First-principles data

Task: estimate the LDA+U result for GaNiInF₆ (No. 149).
Answer: directionally averaged hole effective mass (harmonic mean) 1.385 mₑ and max. atomic spin moment ms 1.839 Bohr magnetons

Task: estimate the optPBE-vdW result for Nb₂PdSe₆ (No. 12) (remark: doubtful: it includes the strain energy of another functional's geometry).
Answer: heat of formation -0.60 eV/atom

Task: estimate the r2SCAN+SOC result for Ag₄Au₄Ge (No. 139).
Answer: D(E) averaged from about 0.2 eV below to about 0.2 eV above EF 0.291 states/eV per atom

Q: What does GAM give for Hf₂MgB₆ (No. 191) (same cell size and shape as MgTi₂B₆)?
A: The D(E) averaged from about 0.2 eV below to about 0.2 eV above EF is 0.135 states/eV per atom.

Q: What does PET-OMAD-S (machine-learned potential) give for PtAg3 (Pm-3m)?
A: The average volume per atom is 16.1 Å^3/atom.

Task: estimate the EAM (force field) result for Pd₁₃Ti₃ (No. 187).
Answer: incompressibility 155 GPa

Q: What does hybrid DFT (HSE06) give for WPd4 (R-3m)?
A: The average volume per atom is 15.0 Å^3/atom.

Q: What does DFT (r2SCAN) give for NbFe6Ir (P4/mmm)?
A: The heat of formation is -0.06 eV/atom.